Computed values

At the PBE level, Sr₂NiFe₂N₃ (C2/c) shows a formation energy of -0.6 eV per atom.

At the r²SCAN level, Li₂ScVSn₂ (P3̄m1) shows a largest atomic moment of 2.58 μB, a magnetisation of 0.00 T, a size of the spin polarisation at Fermi level of 0.0 % and a lead of parallel spins over the best other order of -63.9 meV per magnetic atom.